Q: What does LAK on r²SCAN geometries give for a Ga atom (bonded to 4 O; 3.22 Å from the defect) at interstitial H (charge +1; as a hydroxyl; nearest metals Zn at 2.6 Å, Zn at 2.6 Å, In at 2.8 Å, In at 2.9 Å and Ga at 3.2 Å) in amorphous InGaZnO4 of low density (5.24 g/cm³) (remark: such values missed their lab check; a learned potential made the glass)?
A: The nuclear quadrupole coupling constant C_Q of ⁷¹Ga is 20.8 MHz.

Q: What does r2SCAN give for a Ga atom (bonded to 5 O; to 6 O without the defect; 3.57 Å from the defect) at interstitial H (charge -1; as H on metal; nearest metals Ga at 1.6 Å, Ga at 1.9 Å, Ga at 2.8 Å, Ga at 2.9 Å and Ga at 2.9 Å) in a-Ga$_2$O$_3$ (remark: such values missed their lab check; a learned potential made the glass; usually not the lowest form at this charge)?
A: The nuclear quadrupole coupling constant C_Q of ⁷¹Ga is -20.1 MHz and the quadrupole asymmetry parameter η is 0.26.

Task: estimate the r2SCAN result for a Ga atom (bonded to 4 O; 2.68 Å from the defect) at interstitial H (charge -1; as a hydroxyl; nearest metals Ga at 2.4 Å, Zn at 2.4 Å, Ga at 2.7 Å, Ga at 2.8 Å and Ga at 2.8 Å) in amorphous Ga-Zn oxide (Ga:Zn = 1:1) (remark: such values missed their lab check; a learned potential made the glass; metals trap two of the electrons, and in HSE06 such forms are almost never as stable as charge +1; includes a lasting rearrangement of the glass).
Answer: nuclear quadrupole coupling constant C_Q of ⁷¹Ga 7.1 MHz and quadrupole asymmetry parameter η 0.35

Task: estimate the HSE06 on r²SCAN geometries result for a Ga atom (bonded to 4 O; 3.27 Å from the defect) at interstitial H (charge -1; as H on metal; nearest metals Ga at 1.5 Å, Zn at 2.6 Å, Ga at 3.0 Å, Ga at 3.0 Å and Ga at 3.1 Å) in non-crystalline In–Ga–Zn oxide with [In]:[Ga]:[Zn] = 1:3:2 (remark: such values missed their lab check; a learned potential made the glass; usually not the lowest form at this charge).
Answer: nuclear quadrupole coupling constant C_Q of ⁷¹Ga -15.4 MHz

Task: estimate the HSE06 on r²SCAN geometries result for a Ga atom (bonded to 4 O; 2.49 Å from the defect) at interstitial H (charge +1; as a hydroxyl; nearest metals Ga at 2.3 Å, Ga at 2.5 Å, Ga at 2.5 Å, In at 2.6 Å and Zn at 3.0 Å) in non-crystalline In–Ga–Zn oxide with [In]:[Ga]:[Zn] = 2:2:1 (remark: such values missed their lab check; a learned potential made the glass).
Answer: nuclear quadrupole coupling constant C_Q of ⁷¹Ga 12.6 MHz

Task: estimate the LAK on r²SCAN geometries result for a Ga atom (bonded to 4 O; 3.31 Å from the defect) at an O vacancy holding one H (charge +1; as H on metal; the missing O was bonded to 1 In and 3 Zn; nearest metals In at 2.0 Å, Zn at 2.1 Å, Zn at 2.2 Å, Zn at 2.7 Å and Zn at 3.2 Å) in non-crystalline In–Ga–Zn oxide with [In]:[Ga]:[Zn] = 3:1:1 (remark: such values missed their lab check; a learned potential made the glass).
Answer: nuclear quadrupole coupling constant C_Q of ⁷¹Ga -23.6 MHz

Q: What does HSE06 on r²SCAN geometries give for a Ga atom (bonded to 5 O; to 4 O without the defect; 2.50 Å from the defect) at interstitial H (charge -1; as a hydroxyl; nearest metals Ga at 2.5 Å, In at 2.6 Å, Ga at 2.6 Å, In at 2.8 Å and Ga at 2.9 Å) in non-crystalline In-Ga oxide of metal composition In:Ga = 1:2 (remark: such values missed their lab check; a learned potential made the glass; metals trap two of the electrons, and in HSE06 such forms are almost never as stable as charge +1; includes a lasting rearrangement of the glass)?
A: The nuclear quadrupole coupling constant C_Q of ⁷¹Ga is -14.2 MHz.

Q: What does HSE06 on r²SCAN geometries give for a Ga atom (bonded to 4 O; 3.19 Å from the defect) at an O vacancy (charge +2; the missing O was bonded to 2 In and 1 Zn; nearest metals Zn at 2.0 Å, In at 2.3 Å, In at 2.6 Å, Ga at 3.2 Å and Zn at 3.3 Å) in non-crystalline In–Ga–Zn oxide with [In]:[Ga]:[Zn] = 3:1:2 (remark: such values missed their lab check; a learned potential made the glass)?
A: The nuclear quadrupole coupling constant C_Q of ⁷¹Ga is 9.2 MHz.